amorphous SiO2 with 4.1×10¹⁴ OH/cm², reaction PH2(tBu) → C4H10P* + H* (by P-H scission, with the H going to the surface's O, opening one of the surface's Si-O bonds; PH2(tBu) = (tert-butyl)phosphine), 1.45 nm² cell by rev-vdW-DF2//r2SCAN+rVV10 (remark: r2SCAN+rVV10 missed its lab check on barriers; a lower path may exist; one patch of a glass that a learned potential made; the slab has a lower form) → transition-state energy relative to the adsorbed state 2.37 eV, ΔETS (vs. separated reactants) 1.56 eV
rebonded SB steps on clean Si(001)-(2×1), reaction Si3H8(g) → SiH(SiH3)2* + H* (dissociative adsorption) at the two atoms of the upper terrace's last dimer (bare Si and bare Si), 4.73 nm² cell by RPBE//r2SCAN+rVV10 (remark: r2SCAN+rVV10 missed its lab check on barriers; the steps were kept buckled, though a level form with spins is lower in some methods) → forward reaction barrier from the adsorbed state 0.03 eV, relative energy of the transition state (zero = separated reactants) 0.20 eV, Ea,rev 1.78 eV, overall energy barrier (largest rise from any state to a later one) 0.20 eV